{"compound": "the reaction 1/2 [IrCl3]2(g) + 3/2 SiH(CH3)3(g) → Ir(s) + 3/2 SiCl(CH3)3(g) + 3/2 HCl(g)", "method": "RPBE//rev-vdW-DF2", "remark": "this method missed its lab check, putting depositions too far uphill", "ΔE_rxn (electronic) [eV]": -3.17, "thermodynamic driving force as ΔG of reaction at 200 °C, each gas at 1 bar [eV]": -3.75, "thermodynamic driving force as ΔG of reaction at 300 °C, each gas at 1 bar [eV]": -3.87, "thermodynamic driving force as ΔG of reaction at 400 °C, each gas at 1 bar [eV]": -3.99}